Computed values

When the reaction MoI* → Mo* + I* on Mo/N-terminated β-Mo2N(001) is calculated with optB88-vdW//rev-vdW-DF2 (remark: the same calculation in rev-vdW-DF2 missed its lab check), the forward barrier E_a,fwd, referenced to the adsorbed reactant is 0.14 eV.